| Crystal | Symmetry | System | expt. | Functional | Result |
|---|---|---|---|---|---|
| La3Ni2S6 | I4/mmm | -2.4% biaxial strain in the (001) plane | - | HSE06 | theoretical energy band gap 0.0 eV |
| Ag5SbS4 | C2/m | uniaxial [100] strain of +1% | unstrained Ag5SbS4 (stephanite, Cmc21): band gap = 1.6 eV | r2SCAN | theoretical energy band gap 0.0 eV |
| Mg2GeS4 | P-3m1 | - | - | PBEsol | static dielectric constant 11 |
| CrPd2Zn6 | C2/m | constrained to the CrPd2Au6 lattice | - | r2SCAN | density of states within about 0.2 eV of the Fermi energy 0.347 states/eV per atom; spin polarisation near the Fermi level 6.68 %; max. atomic spin moment ms 3.870 μB |